[rev-vdW-DF2//r2SCAN+rVV10] clean p(2×2)-reconstructed Si(100) surface with asymmetric (buckled) dimers after uptake of 3.4 Cl atoms/nm², removal of one surface atom as SiCl2(g), in-plane supercell area: 1.18 nm2 (remark: not checked against measurements; an upper bound): E_removal (easiest site found, any ligands from the surface) = 4.67 eV
[r2SCAN+rVV10] Cu(110) + 16.7 Cl/nm² (adsorbed on the bare surface), removal of one surface atom as CuCl(g), in-plane supercell area: 0.72 nm2 (remark: not checked against measurements; a rebuilt layer, which a real surface needn't reach; an upper bound): E_removal (easiest site found, any ligands from the surface) = 3.18 eV